Formula & System & Method & Remark & Smallest eigenvalue of the static dielectric tensor & Middle eigenvalue of the static dielectric tensor & Largest principal static dielectric constant \\
\hline
rutile-phase TiO$_{2}$ doped substitutionally with 1 Zn in place of Ti and interstitially with 2 H per 16 formula units & lowest-energy configuration found, zero stress, SG P$\bar{1}$, ideal rutile axes a ≤ b, single-domain, 0 K, strain held fixed & r2SCAN+rVV10 with PBEsol's Born charges and ε∞ & this method missed its lab check; the rutile cell can't hold a distortion that may lower it; functionals disagree over twofold along one direction; functionals disagree on whether it's polar; undoped rutile TiO2 comes out much too soft & 109 & 153 & 360 \\
perovskite BaTiO3 with 2 Na for Ba and 2 Nb for Ti in 8 formula units & one quasi-random cell, stress-free, space group Cm, pseudocubic axes a ≤ b ≤ c, single domain at 0 K and fixed strain & r2SCAN+rVV10 with PBEsol's Born charges and ε∞ & this method missed its lab check; the cell is polar, so this may be a frozen ferroelectric's response; its force constants are noisier than usual & 43.4 & 105 & 142 \\
perovskite-type SrTiO$_{3}$ in which calcium replaces 1 of the strontium atoms and hafnium replaces 1 of the titanium atoms in 8 formula units & single SQS cell clamped at its stress-free shape and volume, P1 space group, pseudocubic setting with a ≤ b ≤ c, one domain, T = 0 K & r2SCAN+rVV10 with PBEsol's Born charges and ε∞ & this method missed its lab check; the perovskite cell's tilts and polarity may come from its cation order; functionals disagree over twofold along one direction; the cell is polar, so this may be a frozen ferroelectric's response; omits the quantum motion that keeps real SrTiO3 non-polar & 79.3 & 127 & 166 \\
perovskite-phase KTaO$_{3}$ & (111) film at +2% biaxial strain, space group Cm, pseudocubic axes a ≤ b ≤ c, single domain at 0 K and fixed strain & LDA & the same calculation in r2SCAN+rVV10 missed its lab check; functionals disagree over twofold along one direction; functionals disagree on how polar it is; the cell is polar, so this may be a frozen ferroelectric's response; the soft mode is very sensitive to the pseudopotentials & 350 & 1200 & 1560 \\